amorphous SiO2 with 4.1 OH per nm², N atom (in C4H12NSi; bonded to 2 C and Si; accepting an H bond from O) of the adsorbed product of the step O-H* + SiMe2(NMe2)2 → O-SiMe2(NMe2)* + HNMe2, coverage 0.69 per nm² by HSE06 ΔSCF on r2SCAN+rVV10 geometries (remark: its lab check passed, but had no case like this; one small patch, and a learned potential made the glass; the surface is metastable, as it has a lower form; the product may have lower forms) => N 1s binding energy (referenced to the vacuum level of the adsorbate-free surface, calibrated to one measured line) 404.66 eV
β-Si3N4(0001) surface with 6.0 NH2 and 6.0 NH groups per nm², N atom (in C9H24HfN3; bonded to 2 C and Hf; accepting an H bond from N; one of 3 alike) of the adsorbed product of the step N-H* + Hf(NEtMe)4 → N-Hf(NEtMe)3* + HNEtMe, adsorbed at an areal density of 0.67/nm² by r2SCAN ΔSCF on r2SCAN+rVV10 geometries (remark: its lab check passed, but had no case like this; the product may have lower forms) => N 1s binding energy (referenced to the vacuum level of the adsorbate-free surface, calibrated to one measured line) 401.28 eV, ΔE_B(N 1s) relative to the substrate line 0.86 eV, ΔBE_initial(N 1s) vs. substrate peak 0.59 eV, screening component of the substrate-referenced nitrogen 1s binding-energy shift 0.27 eV